r2SCAN predicts that the (101) rutile IrO2 surface has an electron work function of 5.33 eV.

r²SCAN+rVV10 predicts that the (201) monoclinic NbSe3 surface (P21/m) has an electron work function of 5.15 eV.

r2SCAN gives the (111) orthorhombic Fe3Pt4Al surface (Pmmm) an electron work function of 4.67 eV.

r2SCAN gives the (001) monoclinic Sm2Cr2C3 surface (C2/m) an electron work function of 2.32 eV.